transition-state theory on ωB97M-V//r2SCAN+rVV10 run on SiOCH, modeled as methylated amorphous SiO2 with 2.8 Si-CH3 and 1.4 OH per nm², reaction Ru(PhEt)(Et-chd) → Ru(PhEt)* + Et-chd (Ru(PhEt)(Et-chd) = (1-ethyl-1,4-cyclohexadiene)(ethylbenzene)ruthenium) at a full inhibitor layer of (dimethylamino)trimethylsilane (bound by SiMe3(NMe2) + H* → SiC3H9* + C2H7N; 0.7 per nm²), 1.45 nm² slab cell, gas phase at 10 Pa (remark: not checked against measurements; crowded by its periodic images; no saddle was found; one patch of a glass that a learned potential made; the products lie above the transition state; the slab may have a lower form; with estimated vibrations) finished: log10 of the net rate per site in s⁻¹ at 150 °C, ignoring competing reactions = -35.5, log10 of the net rate per site in s⁻¹ at 250 °C, ignoring competing reactions = -28.7, log10 of the net rate per site in s⁻¹ at 350 °C, ignoring competing reactions = -24.1
transition-state theory on ωB97M-V//r2SCAN+rVV10 run on amorphous Al2O3 with 7.2 OH per nm², reaction Zr(NMe2)4 → Zr(NMe2)3* + NMe2* (Zr(NMe2)4 = tetrakis(dimethylamido)zirconium), 1.11 nm² cell, gas at 10 Pa (remark: r2SCAN+rVV10 missed its lab check on sticking probabilities; crowded by its periodic images; includes a surface proton's move; one patch of a glass that a learned potential made; other bonds change too; the product can fall back, so it assumes a further step that takes 1 s; the saddle may be that of another motion; the slab has a lower form; with estimated vibrations) finished: log10 of the net rate per site in s⁻¹ at 150 °C, ignoring competing reactions = -10.7, log10 of the net rate per site in s⁻¹ at 250 °C, ignoring competing reactions = -8.9, log10 of the net rate per site in s⁻¹ at 350 °C, ignoring competing reactions = -9.4, log10 of the net rate per site in s⁻¹ at 450 °C, ignoring competing reactions = -11.0
transition-state theory on optB88-vdW//r2SCAN+rVV10 run on W (110), bare, reaction HfCl4 → HfCl3* + Cl* at a full inhibitor layer of butanoic acid (bound by nPrCOOH → C4H7O* + O* + ½ H2; 4.0 per nm²), 1.48 nm² slab cell, gas phase at 10 Pa (remark: not checked against measurements; a lower path may exist; from a constrained structure, not a true saddle; the inhibitors move aside, over an unknown barrier; the product can fall back, so it assumes a further step that takes 1 s; the top may be a constrained point on the way into the layer; with estimated vibrations) finished: log10 of the net rate per site in s⁻¹ at 150 °C, ignoring competing reactions = -4.1, log10 of the net rate per site in s⁻¹ at 250 °C, ignoring competing reactions = -6.0, log10 of the net rate per site in s⁻¹ at 350 °C, ignoring competing reactions = -7.2
transition-state theory on ωB97M-V//r2SCAN+rVV10 run on (0001) surface of β-Si3N4 with 6.0 OH and 6.0 NH groups per square nanometre, reaction O-H* + Ru(EtCp)2 → O-Ru(EtCp)* + EtCpH (Ru(EtCp)2 = bis(ethylcyclopentadienyl)ruthenium) at a full inhibitor layer of bis(dimethylamino)dimethylsilane (bound by SiMe2(NMe2)2 + H* → SiC4H12N* + C2H7N; 2.0 per nm²), less one molecule per cell,, 1.50 nm² slab cell, gas phase at 10 Pa (remark: not checked against measurements; from a constrained structure, not a true saddle; the slab has a lower form; with estimated vibrations) finished: log10 of the net rate per site in s⁻¹ at 150 °C, ignoring competing reactions = -18.1, log10 of the net rate per site in s⁻¹ at 250 °C, ignoring competing reactions = -13.5, log10 of the net rate per site in s⁻¹ at 350 °C, ignoring competing reactions = -10.5
transition-state theory on rev-vdW-DF2//r2SCAN+rVV10 run on Ru (0001), bare, reaction SiH3(NiPr2) → SiH2(NiPr2)* + H* (SiH3(NiPr2) = (diisopropylamino)silane) at a full inhibitor layer of (dimethylamino)trimethylsilane (bound by SiMe3(NMe2) → SiC5H14N* + ½ H2; 1.9 per nm²), less one molecule per cell,, 1.57 nm² slab cell, gas phase at 10 Pa (remark: not checked against measurements; an upper limit; with estimated vibrations) finished: log10 of the net rate per site in s⁻¹ at 150 °C, ignoring competing reactions = 4.3, log10 of the net rate per site in s⁻¹ at 250 °C, ignoring competing reactions = 4.3, log10 of the net rate per site in s⁻¹ at 350 °C, ignoring competing reactions = 4.3